Simulation summary

Task: estimate the DFT-r2SCAN result for Au2SnSb2 in R-3m (-3% biaxial strain parallel to (0001)).
Answer: mean density of states in a window of roughly ±0.2 eV centred on EF 0.453 states/eV per atom, strain-induced change in total energy 7.681 meV/atom and avg. in-plane stress (+ = tension) -1.459 GPa

Task: estimate the DFT-HSE06 result for PbCd4SSe4 in R3m.
Answer: computed E_gap 0.51 eV

Q: What does r2SCAN+D3(BJ) give for TaPt2Se3Te3 in Cm?
A: The mean density of states in a window of roughly ±0.2 eV centred on EF is 0.457 states/eV per atom.

Task: estimate the DFT-r2SCAN result for Ti6In2N in P4/mmm.
Answer: V/N 16.1 Å3/atom

Task: estimate the DFT (LDA) result for Fe2Al3 in P-3m1 (remark: not the ground state; doubtful).
Answer: c44 65.62 GPa, MCA energy (positive for easy-axis anisotropy) 0.112 meV/atom, uniaxial magnetocrystalline anisotropy constant Ku (positive for easy axis) 1.338 MJ/m³, orbital moment of the most magnetic element 0.055 Bohr magnetons, Poisson's ratio (Hill) 0.228 and speed of sound (longitudinal, polycrystalline) 5.905 km/s

Q: What does DFT-r2SCAN give for YAgSe2 in P-421m?
A: The Debye temperature (elastic) is 248.1 K.

Q: What does HSE06+D3 give for C34H16 in P21/c (-1.5% biaxial strain parallel to (001))?
A: The largest C–ligand distance in the first coordination shell is 1.458 Å.

Task: estimate the SevenNet-0 (machine-learned potential) result for Cs2Tl3I2Br3 in C2/m.
Answer: V/N 46.8 Å3/atom

Task: estimate the DFT-PBEsol result for Ti6RhPd in Pm-3 (on the lattice of V6RhPd) (remark: doubtful: the average over energy may be far from the value at the Fermi level itself, and can even change the other way).
Answer: mean density of states in a window of roughly ±0.2 eV centred on EF 1.196 states/eV per atom

Q: What does DFT-r2SCAN give for SrAl2ZrO6 in R32?
A: The computed Eg^dir is 3.957 eV.

Task: estimate the DFT-r2SCAN result for LiAg2Cl3 in Cmmm.
Answer: strong optical absorption onset E_onset at 10 μm⁻¹ 4.001 eV, 589 nm reflectivity 12.14 %, n(589 nm) 2.070, k (589 nm) 0.000, n(193 nm) 1.901 and k (193 nm) 0.666

Q: What does DFT-HSE06 give for Ti2Nb2WRu3 in I4mm?
A: The computed E_gap is 0.00 eV.